Simulation summary

Calculations on FeNiB2 (Amm2, no. 38) with LDA yield a longest distance from B to its first shell of neighbours of 2.110 Å.

Calculations on AlB3N4 (Imm2, no. 44) (P = 1 GPa) with PBE+D3(BJ) yield a longest distance from B to its first shell of neighbours of 1.570 Å and a change in volume of -2.935 %.